Calculated properties

gallium(III) nitride, V<sub>Ga</sub>–V<sub>N</sub> complex, charge +2, spin 1, about Cs symmetry, nucleus: Ga with 4 N at 1.93 to 1.94 Å, 1.93 Å from the atom with the most spin, mean of 2 alike | HSE06 (remark: the isotropic part lacks core polarization) | principal ⁶⁹Ga hyperfine value (smallest in size): -44.9 MHz | principal ⁶⁹Ga hyperfine value (middle in size): -50.8 MHz | principal ⁶⁹Ga hyperfine value (largest in size): -52.2 MHz